formula & symmetry & case & method & remark & result \\
\hline
ruthenium titanium vanadium oxide (RuTiV2O8) & Cm, #8 & - & PBE & - & density of states within about 0.4 eV of the Fermi level 0.277 states/eV per atom; spin polarisation near the Fermi level 29.93 %; largest spin moment on one atom 0.325 μB \\
silver indium chromium selenide (AgInCr4Se8) & F-43m, #216 & -2.25% (111) biaxial strain & PBE & - & density of states within about 0.4 eV of the Fermi level 0.109 states/eV per atom; spin polarisation near the Fermi level 43.56 %; largest spin moment on one atom 3.027 μB \\
iron silicide (Fe2Si5) & P4/mmm, #123 & -3% (001) biaxial strain & PBE & - & density of states within about 0.4 eV of the Fermi level 0.343 states/eV per atom; energy relative to the unstrained cell 27.15 meV/atom; mean in-plane stress, positive in tension -11.77 GPa \\
Nb-Mn-Fe compound NbMnFe4 & P6_3mc, #186 & - & PBEsol & - & density of states within about 0.4 eV of the Fermi level 1.248 states/eV per atom; spin polarisation near the Fermi level -7.82 %; largest spin moment on one atom 3.046 μB \\
C1 N1 Ta1 W1 & P31m, #157 & keeping the TaNbCN lattice & PBE & - & density of states within about 0.4 eV of the Fermi level 0.125 states/eV per atom \\
Ge4 O8 Sn1 W1 & P2/m, #10 & - & PBEsol & - & density of states within about 0.4 eV of the Fermi level 0.195 states/eV per atom \\
zirconium titanium tin telluride (ZrTiSn2Te8) & P2/m, #10 & -0.8% (100) biaxial strain & LDA & - & density of states within about 0.4 eV of the Fermi level 0.577 states/eV per atom; energy relative to the unstrained cell 0.752 meV/atom; mean in-plane stress, positive in tension -0.508 GPa \\
As3 In6 P1 Sb2 & P3m1, #156 & - & r2SCAN & - & density of states within about 0.4 eV of the Fermi level 0.409 states/eV per atom \\
Mn-Fe-Ni compound MnFe2Ni9 & P4/mmm, #123 & -1.5% (110) biaxial strain & revPBE & - & density of states within about 0.4 eV of the Fermi level 0.786 states/eV per atom; spin polarisation near the Fermi level -34.20 %; largest spin moment on one atom 3.153 μB \\
Nb2 S2 Se1 Te1 & P3m1, #156 & ordered, space group P3m1, 23% unlike pairs & PBE+D3(BJ) & doubtful & density of states within about 0.4 eV of the Fermi level 0.800 states/eV per atom \\
As1 Cs1 Fe2 Si1 & I4mm, #107 & AFM stacking of FM (001) layers & SCAN & - & density of states within about 0.4 eV of the Fermi level 0.478 states/eV per atom; largest spin moment on one atom 1.721 μB \\
Ag2ZnGeH8 & P3m1 & - & LDA & - & density of states within about 0.4 eV of the Fermi level 0.113 states/eV per atom \\